| compound | symmetry | theory | volume per atom [Å^3/atom] |
|---|---|---|---|
| CaSnO<sub>2</sub>S | P4mm, #99 | GGA-PBEsol | 16.9 |